With HSE06 hybrid DFT, we obtain for MgAlInSiO₆ [R3] a unit-cell edge length a of 4.911 Å, a unit cell dimension c of 13.76 Å, a ρ_calc of 5.031 g/cm3 and a mean nearest-neighbor separation of 1.857 Å.
With r2SCAN+D3(BJ), we obtain for NaAs4N3O6 [P6/mmm] a ρ_calc of 3.569 g/cm3, a mean nearest-neighbor separation of 1.749 Å, a unit-cell edge length a of 5.209 Å, a unit cell dimension c of 9.121 Å and an average nearest-neighbor distance at the 12-coordinate Na site of 2.992 Å.
Calculations on In₄SnC₂Se [P-6m2] with GGA-PBEsol yield a volume per atom of 18.6 Å³ per atom.
With r2SCAN meta-GGA, we obtain for Re3Ge [I4/mmm] an average DOS within approximately ±0.2 eV of the Fermi level of 1.062 states/eV per atom and a Fermi velocity averaged over the Fermi surface of 4.138 10⁵ m/s.
Calculations on ZrNiSi [P6₃mc] (at the lattice parameters of ZrPdSi) with r2SCAN meta-GGA yield an average DOS within approximately ±0.2 eV of the Fermi level of 0.245 states/eV per atom.
With GGA-PBEsol, we obtain for FeMnCo₂Ni₈ [P-31m] a volume per atom of 10.6 Å³ per atom.
With r2SCAN meta-GGA, we obtain for Pd₂Pt₂Cu [Cmcm] an average DOS within approximately ±0.2 eV of the Fermi level of 1.424 states/eV per atom.
Calculations on A15 Cr₃Rh (biaxially strained by +1% in the (001) plane, cell otherwise fixed) with HSE06 hybrid DFT yield a calculated band gap of 0.00 eV. Measurements on unstrained Cr3Rh (A15, Pm-3n) find a band gap of 0 eV (a metal, no gap).
With PET-OMat-S (machine-learned potential), we obtain for Rb₂NiH₄ [I4/mmm] a lowest zone-centre optic mode frequency (negative when imaginary) of 66.27 cm⁻¹.
With r2SCAN meta-GGA, we obtain for SrBi2SnO6 [R3] (-2.4% biaxial strain in the (10-10) plane, other dimensions held) a me* of 0.97 m_e.
With rMS-RPBEl, we obtain for CaPt6B2 [P6/mmm] a volume per atom of 16.2 Å³ per atom.
Calculations on ZrNiSi₃ [Cmmm] with PET-OMat-S (machine-learned potential) yield a volume per atom of 15.1 Å³ per atom.